We ran LDA (VWN) on BiSeCl in P2_1/m and found that its calculated minimum direct band gap is 1.336 eV.
We ran SCAN on CoSi in Pnma (+2.4% biaxial strain in the (001) plane) and found that its near-Fermi-level density of states (DOS, window half-width ≈ 0.2 eV) is 0.606 states/eV per atom.